First-principles data

At the r²SCAN+D4 level, In3Ga3NP4As [P1] ((010) in-plane biaxial strain of +1.5%, no out-of-plane cell relaxation) shows an E_strain of 5.827 meV per atom and an avg. in-plane stress (+ = tension) of 2.847 GPa.
At the r2SCAN meta-GGA level, β-MgMoO4 (uniaxial [100] strain of +3%) shows an E_strain of 3.931 meV per atom and a σ_uniaxial (tensile > 0) of 3.321 GPa.